Simulation summary

4H-SiC, magnesium on the carbon site (Mg_C), 4H polytype, quasi-cubic (k) C site, charge +4, Mg relaxed off the site, like an interstitial beside a vacancy, no free-carrier scattering, 1e20 defects/cm³
functional: HSE06 (partly with r2SCAN force constants) + T-matrix and Boltzmann transport
remark: the same calculation in r2SCAN missed its lab check on dopants that give free carriers; the defect's scattering is probably a little low; from a small supercell, whose images affect the defect strongly; rough, as an atom is too loosely held to be harmonic
mean phonon-defect scattering rate (2 THz): 4.4 ns⁻¹
mean phonon-defect scattering rate (3 THz): 13 ns⁻¹
mean phonon-defect scattering rate (4 THz): 13 ns⁻¹
mean phonon-defect scattering rate (6 THz): 150 ns⁻¹
mean phonon-defect scattering rate (8 THz): 190 ns⁻¹
mean phonon-defect scattering rate (12 THz): 210 ns⁻¹

beta-Ga2O3, boron on the gallium site (B_Ga), tetrahedral Ga site, neutral, B relaxed off the site, 1e20 defects/cm³
functional: HSE06 (partly with r2SCAN force constants) + T-matrix and Boltzmann transport
remark: the same calculation in r2SCAN missed its lab check; the longest shear waves are probably too slow
mean phonon-defect scattering rate (1 THz): 0.41 ns⁻¹

w-AlN, tin on the aluminum site (Sn_Al), charge -1, no free-carrier scattering, 1e20 defects/cm³
functional: PBEsol (partly with r2SCAN force constants) + T-matrix and Boltzmann transport
remark: the same calculation in r2SCAN missed its lab check on dopants that give free carriers; the defect's scattering is probably a little low
mean phonon-defect scattering rate (2 THz): 120 ns⁻¹
mean phonon-defect scattering rate (3 THz): 85 ns⁻¹
mean phonon-defect scattering rate (4 THz): 190 ns⁻¹
mean phonon-defect scattering rate (6 THz): 120 ns⁻¹
mean phonon-defect scattering rate (8 THz): 140 ns⁻¹
mean phonon-defect scattering rate (12 THz): 150 ns⁻¹

zinc-blende GaAs (F-43m), Hf on Ga's site, charge +1, no free-carrier scattering, 1e20 defects/cm³
functional: PBEsol (partly with r2SCAN force constants) + T-matrix and Boltzmann transport
remark: the same calculation in r2SCAN missed its lab check on dopants that give free carriers; the defect's scattering is probably a little low; from a small supercell, whose images affect the defect strongly
mean phonon-defect scattering rate (0.5 THz): 0.15 ns⁻¹
mean phonon-defect scattering rate (1 THz): 4.2 ns⁻¹
mean phonon-defect scattering rate (1.5 THz): 120 ns⁻¹
mean phonon-defect scattering rate (2 THz): 94 ns⁻¹
mean phonon-defect scattering rate (3 THz): 46 ns⁻¹
mean phonon-defect scattering rate (4 THz): 18 ns⁻¹